First-principles data

Task: estimate the B3LYP-D3(BJ) result for HF with trifluoroacetic acid, 280 °C, 15000 Pa (remark: the pressure is the additive's, beside 1,000 Pa of HF).
Answer: helper's saddle energy on nitride -0.45 eV and helper's saddle energy on oxide 0.26 eV

Task: estimate the DFT code (PBE-D3) result for HF with O=C(O)C(F)(F)C(F)(F)F, 265 °C, 3000 Pa (remark: the pressure is the additive's, beside 1,000 Pa of HF).
Answer: helper's saddle energy on nitride -0.66 eV, helper's share of the nitride's rate 0.50, helper's saddle energy on oxide 0.04 eV, log10 of the nitride's etch rate in nm/min -0.16 and log10 of the selectivity for nitride 3.07

Q: What does our DFT code (PBE-D3) give for HF with O=C(O)C(F)Cl at 245 °C and 20000 Pa (remark: the pressure is the additive's, beside 1,000 Pa of HF)?
A: The helper's saddle energy on nitride is -0.60 eV, the helper's share of the nitride's rate is 0.91, the helper's saddle energy on oxide is -0.01 eV, the log10 of the nitride's etch rate in nm/min is 0.48 and the log10 of the selectivity for nitride is 4.01.

Q: What does PySCF (B3LYP, small basis) give for HF with O=C(O)C(Cl)(Cl)Cl at 250 °C and 6000 Pa (remark: the pressure is the additive's, beside 1,000 Pa of HF)?
A: The helper's saddle energy on nitride is -0.42 eV, the helper's share of the nitride's rate is 0.49, the helper's saddle energy on oxide is 0.03 eV, the log10 of the nitride's etch rate in nm/min is -1.91 and the log10 of the selectivity for nitride is 2.08.